DFT results

Q: What does rev-vdW-DF2 give for the H-transfer step from adsorbed CH3NHCH to the Ru(0001) surface, CH3NHCH* → CH3NHC* + H* (remark: this method missed its lab check)?
A: The activation energy (Ea) relative to the adsorbed reactant state is 0.11 eV.

Q: What does optB88-vdW//rev-vdW-DF2 give for the reaction CHCHCCHCH* → CHCHC* + C2H2* on Mo(110) (remark: the same calculation in rev-vdW-DF2 missed its lab check)?
A: The activation energy (Ea) relative to the adsorbed reactant state is 0.65 eV.